Computed values

formula; space group; case; theory; result
Cu2CdO4; I41/a; +3% biaxial strain in the (001) plane, other dimensions held; MACE-MPA-0 (machine-learned potential); "E_strained − E_unstrained 14.12 meV/atom; average in-plane normal stress (+ tensile, − compressive) 6.265 GPa"
CrSn; P213; on the lattice of CrGe; PBEsol; "mean distance to the closest neighbouring atom 2.433 Å; Sn-site bond length averaged over the 13 nearest neighbours 2.698 Å"